Simulation summary

At the r2SCAN+rVV10 level, NaMg2AlSe4 (space group I-42m) (remark: doubtful: it includes the strain energy of another functional's geometry) shows a formation energy from the elements of -1.32 eV atom⁻¹.
At the r2SCAN+D3(BJ)-ATM level, a (100) slab of Sr3GeO (space group No. 62) (3.5 Å thick film) shows a valence band maximum below the vacuum level of 2.50 eV.
At the r2SCAN+SOC level, a neutral missing La atom (V_La) in PtRhLa2P2 (space group No. 156) (relative to the pure elements, supercell of 54 atoms) (remark: doubtful: it includes the strain energy of another functional's geometry) shows an E_form of 5.07 eV.
According to PBEsol, Mo2TaTi (space group No. 63) has an average DOS within approximately ±0.2 eV of the Fermi level of 1.226 states/eV per atom, a G_VRH of 46.66 GPa, a Young's modulus (Voigt–Reuss–Hill average) of 130.5 GPa, a νH of 0.398, a longitudinal acoustic velocity (polycrystalline average) of 5.006 km/s and a transverse sound velocity vt of the polycrystalline aggregate of 2.057 km/s.
At the HISS level, In4AuIrCaSr (space group No. 1) (remark: doubtful: it includes the strain energy of another functional's geometry) shows a mixing energy relative to Sr2IrAuIn4 and Ca2IrAuIn4 in the Amm2 structure of 4.367 meV per atom.
According to PBEsol, Zr3Hf2ScN6 (space group No. 12) has a B0 of 265 GPa.
At the PET-OMAD-S (machine-learned potential) level, an As-for-P substitution (As_P) in In2Ni8P (space group No. 123) (1 out of 4) shows a substitution energy E_sub of 1.31 eV.
According to r2SCAN+SOC, a neutral missing Nb atom (V_Nb) (site 3 of 3) in Nb3Hf5CN7 (space group No. 6) (relative to the pure elements, supercell of 32 atoms) (remark: doubtful: it includes the strain energy of another functional's geometry) has an E_form of 0.29 eV.
At the r²SCAN level, neutral interstitial Lu (Lu_i) in α-potassium lutetium tungstate (48 atoms per supercell) shows a maximum atomic displacement in the host lattice of 0.744 Å.
At the HSE06 level, a (100) slab of Cu2Au5 (space group No. 15) (12.6 Å thick film) shows an E_vac − EF of 4.67 eV.
At the HSE03 level, a (100) slab of PtCaBa (space group No. 129) (9.4 Å thick film) shows an E_vac − EF of 2.51 eV.
According to HLE17, a (010) slab of BiAuCaSe3 (space group No. 11) (8.1 Å thick film) has an electron affinity of 4.55 eV.
According to SevenNet-0 (machine-learned potential), IrLaGe2Si (space group No. 107) has a lowest ω_opt(Γ) (< 0 if imaginary) of 62.45 cm⁻¹.
According to PBEsol+DMFT, MnGe2 (space group No. 140) has a maximum long-time d-shell magnetic moment in the paramagnetic phase of 1.485 Bohr magnetons and a maximum instantaneous local moment of a d shell of 2.376 Bohr magnetons.
According to PET-OMat-S (machine-learned potential), In3Cd3Pd2 (space group No. 38) has a formation energy from the elements of -0.27 eV atom⁻¹.
At the PBEsol level, a (010) slab of CuAsTe3 (space group No. 36) (9.3 Å thick film) shows a surface energy per unit area of 0.26 J/m2.
According to HSE06, Au2BaGeTe4 (space group No. 23) has a cell volume per atom of 34.3 Å^3/atom.
According to r²SCAN, neutral antisite C on the N sublattice (C_N) in a sheet of CuNiC4N4 (20 atoms per supercell) has a net spin magnetisation per cell of 1 Bohr magnetons and a maximum site-projected spin moment of 0.665 Bohr magnetons.
According to optB88-vdW, an In-for-Si substitution (In_Si) (9-fold site) in Ni6LaSi4 (space group No. 187) (1 out of 12) has an average DOS within approximately ±0.4 eV of the Fermi level of 0.563 states/eV per atom.
At the SCAN+rVV10 level, a 2D sheet of PtS2 (platinum disulfide) (space group No. 61) (layer count 2) shows a cleavage energy of 0.34 J/m2.
According to PBEsol, an Ir-for-Rh substitution (Ir_Rh) in In3Rh2Hf3 (space group No. 189) (1 out of 6) has a substitution energy E_sub of -0.12 eV.
According to r2SCAN+D3(BJ)-ATM, TlAuTi (space group No. 216) has a cell volume per atom of 21.2 Å^3/atom.
At the HSE06 level, a neutral missing Ir atom (V_Ir) (6-fold site) in Ni5Ir3Si8 (space group No. 8) (32 atoms per supercell) shows an average DOS within approximately ±0.4 eV of the Fermi level of 0.166 states/eV per atom.
According to HISS, neutral antisite Mg on the Ir sublattice (Mg_Ir) (4-fold site) in AlIr5Mg2B2 (space group No. 127) (40 atoms per supercell) has an average DOS within approximately ±0.4 eV of the Fermi level of 0.171 states/eV per atom.